zinc-blende CdSe in F4̄3m, temperature: 300 | r2SCAN+rVV10 | c-axis lattice thermal conductivity at 300 K from the Boltzmann transport equation with r2SCAN: 7.12 W/m-K [expt.: CdSe (hexagonal, P63mc): thermal conductivity = 6.9 W/(m K) (single crystal, along c)]
HfCoAs in F-43m, temperature: 300 | r2SCAN meta-GGA | c-axis lattice thermal conductivity at 300 K from the Boltzmann transport equation with r2SCAN: 20.22 W/m-K
CdZnO₂ in I4̄2d, temperature: 300 | r2SCAN meta-GGA | c-axis lattice thermal conductivity at 300 K from the Boltzmann transport equation with r2SCAN: 9.76 W/m-K | r2SCAN gain in phonon thermal conductivity at 300 K with all elements monoisotopic: 3.8 %
HfGeO₄ in Cmmm, temperature: 300 | r2SCAN meta-GGA | c-axis lattice thermal conductivity at 300 K from the Boltzmann transport equation with r2SCAN: 25.13 W/m-K
BeAl₅C₂N₃ in R3m, temperature: 300 | r2SCAN+rVV10 | c-axis lattice thermal conductivity at 300 K from the Boltzmann transport equation with r2SCAN: 33.32 W/m-K
BeGa₂O₄ in R3̄, temperature: 300 | r2SCAN meta-GGA | c-axis lattice thermal conductivity at 300 K from the Boltzmann transport equation with r2SCAN: 19.38 W/m-K | phonon thermal conductivity divided by linear expansion coefficient at 300 K from r2SCAN: 9.65 MW/m
BaCdZnSb₂ in Pnma, temperature: 300 | r2SCAN+rVV10 | c-axis lattice thermal conductivity at 300 K from the Boltzmann transport equation with r2SCAN: 0.75 W/m-K
Mg3HgCd2Sb12 in C2, temperature: 300 | r2SCAN+rVV10 | c-axis lattice thermal conductivity at 300 K from the Boltzmann transport equation with r2SCAN: 1.04 W/m-K
scheelite-type PbWO4 in I41/a, temperature: 300 | r2SCAN meta-GGA | c-axis lattice thermal conductivity at 300 K from the Boltzmann transport equation with r2SCAN: 1.37 W/m-K
sulvanite Cu₃VS₄, temperature: 300 | r2SCAN meta-GGA | c-axis lattice thermal conductivity at 300 K from the Boltzmann transport equation with r2SCAN: 8.72 W/m-K
PaBeCSb in P4/nmm, temperature: 300 | r2SCAN meta-GGA | c-axis lattice thermal conductivity at 300 K from the Boltzmann transport equation with r2SCAN: 1.57 W/m-K
CsKAs in R3̄m, temperature: 300 | r2SCAN meta-GGA | c-axis lattice thermal conductivity at 300 K from the Boltzmann transport equation with r2SCAN: 0.42 W/m-K